Computed values

Crystal & System & Functional & Remark & Result \\
\hline
AlN(10$\bar{1}$0) passivated with one NH$_2$ group on every outermost Al and one H atom on every outermost N & band of the rock of NH2 bonded to Al (mixed with the wag of NH2 bonded to Al; the lower in wavenumber of 2 such; 4 modes per cell) at the reacting site after the step N-H* + HfCl4 → N-HfCl3* + HCl, A$_{cell}$ = 0.9 nm² & PBEsol & not checked against measurements; the product may have lower forms; less sure, as it couples to atoms that were held; rough, from few k-points & IR intensity per cell summed over both in-plane directions 410 km/mol \\
pristine Mo(110) & band of the antisymmetric N-H stretch of NH2 bonded to two Mo (one mode per cell) at the reacting site after the step NH3 → NH2* + H* (NH3 dissociates at a bond to H), A$_{cell}$ = 1.1 nm² & rev-vdW-DF2 & not checked against measurements; the product may have lower forms & IR intensity per cell with the field normal to the surface 0.0 km/mol \\